Computed values

With WC, we obtain for cubic Al$_{3}$Ag(1 1 1) surface in Pm-3m (18.8 Å thick layer) (remark: doubtful) a density of states within about 0.2 eV of the Fermi energy of 0.408 states/eV per atom.

Calculations on tetragonal Ga$_{2}$BiSb in P4mm with DFT-PBE yield a crystallographic density D$_{x}$ of 7.279 g/cc, a nearest-neighbor distance averaged over all atoms of 2.880 Å, an average bond length from Bi to its 4 closest atoms of 2.934 Å and an average bond length from Sb to its 4 closest atoms of 2.862 Å.

With DFT (LDA), we obtain for a neutral vacancy on the Cl sublattice in cubic CsKTeCl$_{6}$ in F-43m (36-atom supercell) (remark: doubtful) a net magnetic moment of the simulation cell (spin only) of 1 Bohr magnetons.

Calculations on Ga substituting for Mg (site 1 of 2) in Mg3Zn2O5 in R-3m (1 in 12) with DFT-PBE yield a lattice constant a of 3.043 Å, a c of 37.37 Å, an average bond length at the dopant site (6 nearest neighbors) of 2.092 Å and a relative change in mean atomic volume of 1.577 %.

Calculations on orthorhombic SrCaH$_{4}$ in Pmn2$_{1}$ with DFT-PBE yield a calculated direct gap E$_{g}$,dir of 3.754 eV.

With DFT-PBE, we obtain for a neutral Al-on-Cu antisite (site 1 of 2) in orthorhombic Cu$_{3}$Al$_{5}$ in Pmm2 (32-atom supercell) a mean outward NN displacement Δr around the defect of 0.033 Å and a largest displacement of a host atom of 0.163 Å.

Calculations on a 2D sheet of MoW$_{2}$Se$_{3}$Te$_{3}$ with PW91 (remark: doubtful) yield a CBM depth below vacuum of 4.2 eV.

With HSE06@PBE, we obtain for trigonal GaAlN$_{2}$ in P3m1 a calculated direct gap E$_{g}$,dir of 3.987 eV.